bare Mo(110), full inhibitor layer of 1-hexene (bound by BuCHCH2 → BuCHCH2*), 1.54 nm² cell, 3.3 molecules per nm²
functional: r²SCAN+rVV10
remark: another form of the layer is likelier
mean carbon-molybdenum bond length to the surface: 2.35 Å
mean Bader charge of the largest adsorbed fragment of a molecule: -0.81 e
shift in the slab cell's dipole moment on inhibitor coverage, relative to the uninhibited surface (positive end towards vacuum counted as positive): 1.31 e Å